Simulation summary

At the r2SCAN level, F in fcc Al at the Σ = 11 symmetric tilt boundary, GB plane (113), rotation axis [1-10] (most stable site, one solute atom per 0.93 nm²) shows a shortest F-Al distance from the solute of 1.81 Å, a Bader charge of the F solute of -1.03 e and a Voronoi volume of the F solute of 16.3 Å³.